Relaxed structures from a DFT study of the gas-phase protolysis GeH4 + PH3 → GeH3PH2 + H2

They can include metastable forms and fragments. Learned potentials proposed many of the starting structures.

A free molecule (1 Ge, 5 H and 1 P atoms, singlet), relaxed in ωB97X-D3(BJ):
7
pbc="F F F"
P -0.101 -0.243 1.511
H -1.469 0.121 1.415
H 0.342 1.093 1.694
Ge 0.24 -0.228 -0.77
H 1.752 -0.303 -1.032
H -0.436 -1.471 -1.369
H -0.327 1.03 -1.448
